Simulation summary

Compound  Space group  Functional  Result
cobalt hafnium zirconium silicide (Co4HfZrSi4)  C2/m  PET-OMat-S (machine-learned potential)  VRH shear modulus G 98.71 GPa; Hill Young's modulus EH 250.3 GPa
Na3AsS4  P-43m  DFT (PBEsol)  VRH shear modulus G 3.04 GPa; Hill Young's modulus EH 8.18 GPa; elastic modulus C11 19.85 GPa; elastic modulus C12 3.16 GPa; elastic modulus C44 1.30 GPa